{"compound": "tetragonal B2Mg2MnRh5", "space_group": "P4/mbm", "method": "r²SCAN", "crystal density [g/cc]": 8.28, "energy relative to competing phases [meV atom⁻¹]": -28, "energy of cohesion [eV atom⁻¹]": 5.21, "total DOS at the Fermi energy [per eV per atom]": 0.30}
{"compound": "cubic F6FeKPd", "space_group": "F-43m", "method": "r2SCAN+U", "crystal density [g/cc]": 3.85, "energy relative to competing phases [meV atom⁻¹]": 13}